First-principles data

Crystal & Symmetry & Theory & Magnetization M [Bohr magnetons per atom] \\
\hline
Fe5O4(PO4)2 & P-1, triclinic & r2SCAN+U & 0.00 \\
NaSrTiRuO6 & I-4 & r2SCAN+rVV10 & 0.00 \\
NaAgBi2Te4 & P2/m, monoclinic & r2SCAN+rVV10 & 0.00 \\
TaVTe & P4/nmm, tetragonal & DFT (PBE) & 0.00 \\
SrSi2O5 & C2/c, monoclinic & DFT (PBE) & 0.00 \\
Rb2LiCrI6 & P-3m1, trigonal & r2SCAN+rVV10 & 0.00 \\
KSrNbTcO6 & F-43m, cubic & r2SCAN+rVV10 & 0.00 \\
Li2ZrTeO6 & R3, rhombohedral & r2SCAN meta-GGA & 0.00 \\
YSn & Pnma, orthorhombic & r2SCAN meta-GGA & 0.00 \\
Eu3SnO & Pm-3m, cubic & r2SCAN+rVV10 & 4.20 \\
LiBO2 (lithium metaborate) & P41212, tetragonal & r2SCAN meta-GGA & 0.00 \\
CdSeO3 (cadmium selenite) & Pnma, orthorhombic & r2SCAN meta-GGA & 0.00 \\